First-principles data

[RPBE at r2SCAN's lattice] diamond cubic elemental silicon (Fd-3m), vacancy–F defect pair (Va_{Si}–F_{i}), Cs-symmetric defect, net charge +1 (remark: the structure may be metastable in r2SCAN): F-Si bond distance at the defect in the 64-site cell with one k-point = 1.688 Å
[PBEsol at r2SCAN's lattice] alpha-quartz SiO2 (P3221), F on O's site next to Sn on Si's site, charge +1, C1 symmetry: F-Si bond distance at the defect site = 1.597 Å
[HSE06 at r2SCAN's lattice] 4H-carborundum, substitutional F on the C site (F_{C}), 4H polytype, charge state +3, point group Cs: d_min(F–Si) at the defect = 1.886 Å